Simulation summary

* rhombohedral Cs₂Na₂HgSb₂ in R3̄m, same cell size and shape as Cs₂Na₂HgAs₂: BLYP+D3(BJ) softest optical mode frequency at q = 0 (negative if unstable) 24.07 cm⁻¹
* rhombohedral ordered Hg₀.₄Zn₀.₆S₀.₈Se₀.₂ in R3m: DFT-r2SCAN softest optical mode frequency at q = 0 (negative if unstable) 18.59 cm⁻¹, phonon thermal conductivity perpendicular to the c-axis at 300 K 1.589 W/(m·K)
* cubic VFeCoGa in F4̄3m, ε_biax = -1.6% in the (001) plane: SevenNet-0 (machine-learned potential) softest optical mode frequency at q = 0 (negative if unstable) 44.93 cm⁻¹
* Rb3YCl6 in R-3: DFT-HSE06 softest optical mode frequency at q = 0 (negative if unstable) 47.12 cm⁻¹
* tetragonal ThNBr (thorium nitride bromide) in P4/nmm, ε_biax = -0.5% in the (001) plane: DFT-HSE06 (remark: doubtful: it relaxed to a cell whose proportions differ from the given one's by over 8%) softest optical mode frequency at q = 0 (negative if unstable) 64.45 cm⁻¹
* tetragonal LaRhAs in I4₁md, (001) in-plane biaxial strain of -2.25%, no out-of-plane cell relaxation: PET-OMat-S (machine-learned potential) softest optical mode frequency at q = 0 (negative if unstable) 56.94 cm⁻¹
* rhombohedral ZnHfO₃ in R3̄: r2SCAN+D3(BJ) softest optical mode frequency at q = 0 (negative if unstable) 112.7 cm⁻¹, one-third of the trace of the high-frequency dielectric tensor 4.331, n_∞ (orientational average) 2.081, birefringence Δn (n_e − n_o) -0.122
* gamma-molybdenum monocarbide in P6̄m2: DFT (LDA) softest optical mode frequency at q = 0 (negative if unstable) 560.8 cm⁻¹
* rhombohedral Al₆TeO₁₂ in R3̄: DFT-r2SCAN softest optical mode frequency at q = 0 (negative if unstable) 238.5 cm⁻¹
* L12 Pt3Ag in Pm-3m, +1.6% biaxial strain in the (001) plane: DFT (LDA) softest optical mode frequency at q = 0 (negative if unstable) 115.9 cm⁻¹
* tetragonal ZrAgGa₂ in P4/mmm: SOGGA softest optical mode frequency at q = 0 (negative if unstable) 100.4 cm⁻¹
* hexagonal TaNiCo in P6₃/mmc, same cell size and shape as TaIrCo: DFT-HSE06 (remark: doubtful) softest optical mode frequency at q = 0 (negative if unstable) -668.9 cm⁻¹